First-principles data

1. PbAgCs<sub>2</sub>BrCl<sub>5</sub> (space group #79): DFT (PBEsol) DOS within ~0.4 eV of E<sub>F</sub> 0.156 states/eV per atom, arithmetic mean of the Voigt and Reuss shear moduli 11.28 GPa, Hill-averaged Young's modulus 30.19 GPa, highest zone-center phonon frequency of the computed cell 239.0 cm^-1, energy of mixing ΔE<sub>mix</sub> (reference states: Cs<sub>2</sub>AgPbCl<sub>6</sub> and Cs<sub>2</sub>AgPbBr<sub>6</sub>, both in space group I4/m) 2.670 meV atom⁻¹, isotropic Poisson ratio (VRH) 0.338
2. Al<sub>4</sub>TaTi (space group #63): DFT-LDA DOS within ~0.4 eV of E<sub>F</sub> 0.451 states/eV per atom
3. Sc6AlSn (space group P4/mmm): MS0 DOS within ~0.4 eV of E<sub>F</sub> 1.402 states/eV per atom
4. Ni<sub>2</sub>La<sub>2</sub>SrBaO<sub>8</sub> (space group #38): DFT (PBEsol) (remark: doubtful: the average over energy may be far from the value at the Fermi level itself, and can even change the other way) DOS within ~0.4 eV of E<sub>F</sub> 0.191 states/eV per atom
5. NiAuCu2Zn4 (space group R-3m): SG4 DOS within ~0.4 eV of E<sub>F</sub> 0.295 states/eV per atom
6. Pt6AgSn (space group P4/mmm), Mg substituting for Ag, 1 in 4: mBEEF DOS within ~0.4 eV of E<sub>F</sub> 0.778 states/eV per atom
7. AlGa<sub>2</sub>Mg<sub>3</sub> (space group #72): rev-vdW-DF2 DOS within ~0.4 eV of E<sub>F</sub> 0.328 states/eV per atom
8. CuAg<sub>7</sub> (space group #139), neutral Cu antisite on the Ag site (Cu<sub>Ag</sub>) (next to 8 Ag and 4 Cu), 32-atom cell: WC DOS within ~0.4 eV of E<sub>F</sub> 0.279 states/eV per atom
9. TiHfN (space group #156), neutral native Ti interstitial (Ti<sub>i</sub>), 27-atom cell: r²SCAN+SOC DOS within ~0.4 eV of E<sub>F</sub> 0.473 states/eV per atom
10. YLa<sub>2</sub>MgO (space group #123), neutral La antisite on the Mg site (La<sub>Mg</sub>), 40-atom cell: DFT (PBEsol) DOS within ~0.4 eV of E<sub>F</sub> 0.854 states/eV per atom
11. Si<sub>2</sub>GeSn (space group #25): r2SCAN meta-GGA DOS within ~0.4 eV of E<sub>F</sub> 0.077 states/eV per atom
12. MoNb<sub>2</sub>Ta<sub>5</sub>C<sub>8</sub> (space group #12), neutral Nb antisite on the Ta site (Nb<sub>Ta</sub>) (site 2 of 4), 32-atom cell: r2SCAN meta-GGA DOS within ~0.4 eV of E<sub>F</sub> 0.310 states/eV per atom
13. Ca2PdAu3In2 (space group P3m1), neutral Au vacancy (next to 3 Au, 4 Ca, 3 In and 1 Pd), 32-atom cell: WC DOS within ~0.4 eV of E<sub>F</sub> 0.448 states/eV per atom
14. CuMoTi<sub>2</sub> (space group #123), Mn-for-Ti substitution (Mn<sub>Ti</sub>), 1 in 16: r2SCAN meta-GGA DOS within ~0.4 eV of E<sub>F</sub> 0.922 states/eV per atom, spin polarisation in the vicinity of the Fermi level 0.40 %, net μ<sub>spin</sub> per cell 3.032 μB, maximum local spin moment 3.591 μB
15. Hf<sub>2</sub>Ge (space group #140), Au-for-Ge substitution (Au<sub>Ge</sub>), 1 in 8: WC DOS within ~0.4 eV of E<sub>F</sub> 0.622 states/eV per atom
16. Sn<sub>4</sub>Ir<sub>4</sub>Sr<sub>3</sub> (space group #121), neutral Sn antisite on the Sr site (Sn<sub>Sr</sub>), 33-atom cell: MS-PBEl DOS within ~0.4 eV of E<sub>F</sub> 0.482 states/eV per atom
17. W<sub>6</sub>V<sub>7</sub> (space group #166): SG4 DOS within ~0.4 eV of E<sub>F</sub> 0.863 states/eV per atom
18. Al<sub>3</sub>Y<sub>9</sub>N<sub>2</sub> (space group #164), neutral Y vacancy defect (Vac<sub>Y</sub>) (13-fold site), 28-atom cell: DFT (PBEsol) DOS within ~0.4 eV of E<sub>F</sub> 0.665 states/eV per atom
19. YCu6Ga6 (space group C2/m), neutral Cu vacancy (site 2 of 2), 26-atom cell: DFT (PBEsol) DOS within ~0.4 eV of E<sub>F</sub> 0.285 states/eV per atom
20. Ti2C (space group I41/amd), Na substituting for Ti, 1 in 16: HISS DOS within ~0.4 eV of E<sub>F</sub> 0.395 states/eV per atom
21. Zr<sub>4</sub>O (space group #221), S-for-O substitution (S<sub>O</sub>), 1 in 7: DFT-LDA DOS within ~0.4 eV of E<sub>F</sub> 0.856 states/eV per atom
22. Sn<sub>4</sub>Ga<sub>3</sub>MgSr<sub>2</sub> (space group #21), neutral Sn vacancy defect (Vac<sub>Sn</sub>) (site 3 of 3), 30-atom cell: DFT (PBEsol) DOS within ~0.4 eV of E<sub>F</sub> 0.432 states/eV per atom
23. Al<sub>5</sub>N<sub>2</sub>PAs<sub>2</sub> (space group #44): DFT (PBEsol) DOS within ~0.4 eV of E<sub>F</sub> 0.068 states/eV per atom
24. Cu<sub>2</sub>NiCo<sub>2</sub>Ru<sub>3</sub> (space group #21), Pd-for-Co substitution (Pd<sub>Co</sub>) (site 2 of 2), 1 in 8: r²SCAN+rVV10 DOS within ~0.4 eV of E<sub>F</sub> 1.014 states/eV per atom, spin polarisation in the vicinity of the Fermi level -17.15 %, net μ<sub>spin</sub> per cell 23.18 μB, maximum local spin moment 1.954 μB